formula & symmetry & system & method & result \\
\hline
monoclinic ScAl₇N₈ & Cm, No. 8 & bismuth incorporated on the aluminum sublattice, alloy with ordered site occupancy, 2a crystallographic site with 4 adjacent nitrogen atoms, 1.91 Å away on average & DFT (r2SCAN) & nearest-neighbour distance d$_{NN}$ of Bi (neighbour: N), charge -2 2.33 Å; bismuth displacement from the lattice site in the -2 charge state 0.38 Å \\
Si2CN4 & Aea2 & Bi on Si's site & DD-RSH-CAM & nearest-neighbour distance d$_{NN}$ of Bi (neighbour: N), charge -2 2.23 Å; bismuth displacement from the lattice site in the -2 charge state 1.04 Å; nearest-neighbour distance d$_{NN}$ of Bi (neighbour: N), charge -3 2.24 Å; bismuth displacement from the lattice site in the -3 charge state 1.21 Å \\